Computed values

PET-OMAD-S (machine-learned potential) run on Cu₂GeSe₂Te (space group Imm2, orthorhombic) finished: B0 = 63 GPa
MACE-MPA-0 (machine-learned potential) run on NbNi4Al5 (space group P4/mmm) finished: B0 = 172 GPa
MACE-MPA-0 (machine-learned potential) run on Au2AgSn (space group I-4m2) finished: B0 = 87 GPa
PET-OMat-S (machine-learned potential) run on BiTaTi₂ (space group P4/mmm, tetragonal) finished: B0 = 117 GPa